| Formula | System | Functional | Remark | Result |
|---|---|---|---|---|
| amorphous phase of HfO2 | reaction Hf-O + H2O → Hf-OH + H-O of one molecule with one Hf-O bond, at one 2.2 Å bond picked as typical, with the attacked Hf bonded to 6 O, and the leaving O to 4 Hf at angles of 99°, 102° and 105° to the bond, before the molecule comes | r2SCAN+rVV10 | a learned potential made the glass | Bader charge on Hf at the site of attack 2.64 e; net Bader charge on the departing O -1.34 e |
| amorphous phase of Hf2Si2O5N2 | reaction Hf-N + NH3 → Hf-NH2 + H-N of one molecule with one Hf-N bond, at one 2.06 Å bond picked for a low transition state, with the attacked Hf bonded to 3 O and 2 N, and the leaving N to 4 Hf at angles of 94°, 103° and 136° to the bond, in the product | r2SCAN+rVV10 | a learned potential made the glass; other bonds change too; the attacked bond doesn't fully break | Bader charge on Hf at the site of attack 2.58 e; net Bader charge on the departing N -1.68 e; AIM charge on the nitrogen atom from the reactant molecule -1.46 e; Bader charge on the transferred H atom 0.42 e |
| amorphous phase of HfSiO4 | reaction Hf-O + H2 → Hf-H + H-O of one molecule with one Hf-O bond, at one 1.94 Å bond picked for a low transition state and for a low product, with the attacked Hf bonded to 7 O, and the leaving O to 2 Hf at an angle of 122° to the bond, in the product | r2SCAN+rVV10 | a learned potential made the glass; other bonds change too; the attacked bond doesn't fully break | Bader charge on Hf at the site of attack 2.60 e; net Bader charge on the departing O -1.30 e; net Bader charge on the reacting molecule's attacking H -0.52 e; Bader charge on the transferred H atom 0.66 e |